r²SCAN+rVV10 run on glassy Ta3N5, reaction Ta-N + HBr → Ta-Br + H-N of one molecule with one Ta-N bond, for one 2 Å Ta–N bond chosen for its low-energy transition state, attacked Ta coordinated by 5 N, leaving N by 3 Ta, Ta–N–Ta angles 113° and 137° to that bond (remark: this method missed its lab check on reaction energies; a learned potential made the glass; other bonds change too; the search is unsure in glasses with a metal; the molecule splits at another bond first; the attacked bond doesn't fully break) finished: free energy change of the reaction at 25 °C with every gaseous species at 1 bar = 0.98 eV, free energy change of the reaction at 400 °C with every gaseous species at 1 bar = 1.62 eV, free energy change of the reaction at 900 °C with every gaseous species at 1 bar = 2.45 eV
r²SCAN+rVV10 run on a-C:H with a hydrogen content of 36 at.% (simulation cell C96H54), reaction C=C + HCl → C(Cl)-CH of one molecule with one C=C bond, at one 1.37 Å bond picked for a low product, with the attacked C bonded to 1 H and 2 C, and the double bond's other C to 3 C at angles of 108° and 127° to the bond (remark: this method missed its lab check on reaction energies; the glass is a bond-switching model) finished: free energy change of the reaction at 25 °C with every gaseous species at 1 bar = -1.01 eV, free energy change of the reaction at 400 °C with every gaseous species at 1 bar = -0.39 eV, free energy change of the reaction at 900 °C with every gaseous species at 1 bar = 0.42 eV
r²SCAN+rVV10 run on amorphous GeSe, reaction Ge-Ge + CH3OH → Ge-OCH3 + H-Ge of one molecule with one Ge-Ge bond, at one 2.52 Å bond picked for a low transition state and for a low product, with the attacked Ge bonded to 3 Se and 1 Ge, and the leaving Ge to 2 Se and 2 Ge at angles of 96°, 102° and 140° to the bond (remark: this method missed its lab check on reaction energies; a learned potential made the glass) finished: free energy change of the reaction at 25 °C with every gaseous species at 1 bar = 1.10 eV, free energy change of the reaction at 400 °C with every gaseous species at 1 bar = 1.79 eV, free energy change of the reaction at 900 °C with every gaseous species at 1 bar = 2.66 eV
r²SCAN+rVV10 run on BPSG dielectric containing three boron and two phosphorus atoms per 14 silicon atoms (represented by Si28B6P4O75), reaction P=O + H2 → P(H)-OH of one molecule with one P=O bond, at one 1.46 Å bond picked as typical, with the attacked P bonded to 4 O, and the double bond's O to 1 P (remark: this method missed its lab check on reaction energies; the glass is a bond-switching model) finished: free energy change of the reaction at 25 °C with every gaseous species at 1 bar = 1.21 eV, free energy change of the reaction at 400 °C with every gaseous species at 1 bar = 1.70 eV, free energy change of the reaction at 900 °C with every gaseous species at 1 bar = 2.37 eV